DFT results

* Zr4MoHfN6 (Pm, #6), uniaxial strain ∥ [001]: +1.2%: DFT-r2SCAN mean density of states in a window of roughly ±0.4 eV centred on E_F 0.314 states/eV per atom, strain energy per atom 1.622 meV atom⁻¹, applied uniaxial stress (σ > 0 for tension) 3.788 GPa
* indium(I) selenide (In2Se) (Pnnm, #58), at p = 8 GPa: DFT-r2SCAN mean density of states in a window of roughly ±0.4 eV centred on E_F 0.265 states/eV per atom
* Pd3CoHf8 (P4/mmm, #123): DFT-r2SCAN mean density of states in a window of roughly ±0.4 eV centred on E_F 0.721 states/eV per atom, maximum site-projected spin moment 0.000 μB
* Zr2W3TiC6 (P4mm), -1% biaxial strain in the (100) plane: DFT-PBEsol mean density of states in a window of roughly ±0.4 eV centred on E_F 0.386 states/eV per atom, strain energy per atom 3.971 meV atom⁻¹, avg. in-plane stress (+ = tension) -5.861 GPa
* Si9C7 (P3m1, #156), at the lattice parameters of Ge9C7: TM (remark: doubtful: a control may not isolate what it is meant to, or may not be quite as described) mean density of states in a window of roughly ±0.4 eV centred on E_F 0.174 states/eV per atom
* NbTaC2 (P3m1): DFT-r2SCAN mean density of states in a window of roughly ±0.4 eV centred on E_F 0.389 states/eV per atom
* AlIn5N3As3 (P3m1, #156), shear strain of +4.5% between the [0001] and [11-20] directions: DFT-PBEsol mean density of states in a window of roughly ±0.4 eV centred on E_F 0.113 states/eV per atom, strain energy per atom 3.085 meV atom⁻¹, shear stress component 1.073 GPa
* CrW2Te4Se2 (P3m1, #156), spin-unpolarized: DFT-r2SCAN mean density of states in a window of roughly ±0.4 eV centred on E_F 0.409 states/eV per atom
* Cu2ScHfSi2 (P2_1/m, #11), (100) biaxial strain, ε = +1.2%: DFT-r2SCAN mean density of states in a window of roughly ±0.4 eV centred on E_F 0.413 states/eV per atom, strain energy per atom 3.933 meV atom⁻¹, avg. in-plane stress (+ = tension) 3.494 GPa
* LaYPt4Ni6 (Immm), spins alternating (010) planes: DFT-PBEsol mean density of states in a window of roughly ±0.4 eV centred on E_F 1.062 states/eV per atom, near-E_F spin polarization -11.22 %, maximum site-projected spin moment 0.195 μB, energy with respect to the ferromagnetically initialized state -0.33 meV per Ni atom
* PtMo3S7Te (Pm, #6), uniaxial strain ∥ [100]: +1.2%: OFR2 mean density of states in a window of roughly ±0.4 eV centred on E_F 0.155 states/eV per atom
* La6InSe8 (Fm-3m): MS-PBEl mean density of states in a window of roughly ±0.4 eV centred on E_F 0.396 states/eV per atom
* Y2Cu4Pb5 (I4/mmm): DFT-PBEsol mean density of states in a window of roughly ±0.4 eV centred on E_F 0.469 states/eV per atom
* NiMnPd6S8 (P2/m, #10): DFT-PBEsol mean density of states in a window of roughly ±0.4 eV centred on E_F 0.296 states/eV per atom, near-E_F spin polarization -33.10 %, maximum site-projected spin moment 3.525 μB
* Al3GaTlO8 (Cm, #8): DFT (LDA) (remark: doubtful: the average over energy may be far from the value at the Fermi level itself, and can even change the other way) mean density of states in a window of roughly ±0.4 eV centred on E_F 0.421 states/eV per atom
* Zn4AuAgCu6 (I4/mmm, #139): r2SCAN+rVV10 mean density of states in a window of roughly ±0.4 eV centred on E_F 0.261 states/eV per atom